IrTi3N [I4/mcm, No. 140] by DFT-PBE => enthalpy of formation -1.16 eV/atom
CsK2 [P6/mmm] by DFT (r2SCAN) => calculated band gap 0.00 eV
zinc fluoride [I4/m, No. 87] by hybrid DFT (HSE06) => calculated band gap 6.53 eV; vs measured: ZnF2 (P42/mnm): band gap 7.0 eV
Fr2SiCl6 [Fm-3m] by r2SCAN+rVV10 => volume 30.1 Å³ per atom
Ca2Si2I [R-3m, No. 166] by r2SCAN+rVV10 => mass per unit volume 3.50 g/cm3, energy relative to competing phases 85 meV atom⁻¹, energy of cohesion 3.96 eV/atom, total density of states (TDOS) at EF 0.34 per eV per atom
TaO2I [Cmcm], temperature: 300 by Boltzmann equation in PET-MAD, on a structure that the potential relaxed and DFT didn't => relative coherence contribution to the lattice thermal conductivity at 300 K (BTE, machine-learned potential) 1 %, MLIP-BTE ratio of four-phonon to total scattering for heat-conducting modes at T = 300 K 10 %, phonon MFP at 50% of cumulative κL at 300 K from the Boltzmann transport equation with an MLIP 38.9 nm
Li2SrHg [Fm-3m] by DFT (r2SCAN) => magnetization M 0.19 μB per atom
CdTa2Mg6C [P-3m1, No. 164] by r2SCAN, from the optical spectrum => plasma frequency of the Drude term 4.39 eV
Ca2NiCN3 [P4/mbm, No. 127] by r2SCAN+rVV10, from the Fermi surface => mean intraband plasma frequency 2.33 eV
RbICl2 [P21/c] by r2SCAN+rVV10 => magnetization M 0.00 μB per atom
Pb2SbTe [R-3m, No. 166] by DFT (r2SCAN) => mass per unit volume 8.33 g/cm3, energy relative to competing phases 104 meV atom⁻¹, energy of cohesion 2.79 eV/atom, total density of states (TDOS) at EF 0.82 per eV per atom
Ca3SnSe4 [Pm-3m] by r2SCAN+rVV10 => volume 26.1 Å³ per atom
zinc-blende lithium fluoride by hybrid DFT (HSE06) => calculated band gap 10.11 eV; vs measured: LiF (Fm-3m): band gap 13.6 eV (direct, at zone centre)
B2 rubidium chloride by DFT (r2SCAN) => mass per unit volume 3.30 g/cm3, energy relative to competing phases 21 meV atom⁻¹, energy of cohesion 3.23 eV/atom; vs measured: RbCl (Fm-3m): cohesive energy 151.6 kcal/mol; RbCl (cubic, Fm-3m): density 2.76 g/cm³ (298 K)
Ba2NaO [Cmme, No. 67], wavelength: 633, thickness: 10 by r2SCAN+rVV10, from the optical spectrum => plasma frequency of the Drude term 2.41 eV
WZnNaN3 [Cmme, No. 67] by DFT (r2SCAN) => mass per unit volume 5.48 g/cm3, energy relative to competing phases 125 meV atom⁻¹, energy of cohesion 4.54 eV/atom
barium polonide [Fm-3m, No. 225] by hybrid DFT (HSE06) => calculated band gap 2.06 eV
ammonia gallane [Pmn21, No. 31] by HSE06+D3 => calculated band gap 6.16 eV
AuLiPo [P63/mmc, No. 194] by r2SCAN+rVV10 => magnetization M 0.00 μB per atom
CaPd2Ge2 [I4/mmm] by DFT (r2SCAN) => width of the photon-energy range with indefinite permittivity 0.00 eV, L* 78, minimum plasma energy over polarizations 5.29 eV
BaLiBr3 [Cmcm, No. 63] by r2SCAN+rVV10 => mass per unit volume 4.49 g/cm3, energy relative to competing phases 22 meV atom⁻¹, energy of cohesion 3.87 eV/atom
LuTlLi2O4 [I-4m2, No. 119] by DFT (r2SCAN) => magnetization M 0.00 μB per atom
potassium bismuth tungstate [C2, No. 5] by DFT (r2SCAN) => calculated direct gap Eg^dir 3.05 eV
Ca2MgCd [P4/mmm], compare: mixture by PBEsol against the same mixture => PBEsol energy relative to the mixture of competing phases 14 meV atom⁻¹
BaZnO2 [P3221] by hybrid DFT (HSE06) => calculated direct gap Eg^dir 4.00 eV
silver aluminate [I-42d, No. 122], gap: HSE06, wavelength: 532, thickness: 500 by r2SCAN with independent particles and HSE06's gap, at long wavelengths => n(0) (IPA) 1.89, Δn(ω→0) in the IPA 0.011
strontium metaniobate [P-3, No. 147] by DFT (r2SCAN) => ω_max(Γ) without LO-TO splitting 778 cm⁻¹, phonon frequency ω of the strongest Raman-active mode with 120 < ω < 400 cm⁻¹ 127 cm⁻¹, scattering efficiency S of the strongest band at Raman shifts from 120 to 400 cm⁻¹ 237.5 10⁻⁹ per cm and steradian, combined scattering efficiency of all Raman peaks from 120 to 400 cm⁻¹ (longitudinal optical phonons omitted) 545.8 10⁻⁹ per cm and steradian, integrated intensity of the dominant Raman line in the 120 to 400 cm⁻¹ window normalised to the sum over all lines above 50 cm⁻¹ (LO lines excluded) 17 %
Mg9Se8Br2 [R-3m, No. 166] by r2SCAN+rVV10 => magnetization M 0.00 μB per atom
InCu2Y2 [Cmmm, No. 65] by DFT (r2SCAN) => enthalpy of formation -0.43 eV/atom
Al2CaTe4 [P4/nbm, No. 125] by perturbation theory for the dielectric response (r2SCAN) => electronic dielectric constant used for the polaron calculation 7.14
ZrDyB4 [P6/mmm, No. 191] by DFT (r2SCAN) => ω_max(Γ) without LO-TO splitting 736 cm⁻¹, lowest optical phonon frequency 167 cm⁻¹, root mean square phonon frequency ω_rms 462 cm⁻¹
CrNaSe2 [R-3m, No. 166] by r2SCANh => r²SCANh bandgap Eg 1.55 eV, difference between the direct and fundamental band gaps (r2SCANh) 0.55 eV